First-principles data

bixbyite yttrium sesquioxide, (Hf_Y–O_i) defect complex, charge 0, spin 1/2, on the Y site with 6 O at a mean 2.28 Å, about C1 symmetry, nucleus: Y with 6 O at 2.25 to 2.30 Å, 4.15 Å from the atom with the most spin by HSE06 (remark: this charge is never the stable one; the isotropic part lacks core polarization) → principal ⁸⁹Y hyperfine value (smallest in size) -2.49 MHz, principal ⁸⁹Y hyperfine value (middle in size) -2.55 MHz, principal ⁸⁹Y hyperfine value (largest in size) -7.07 MHz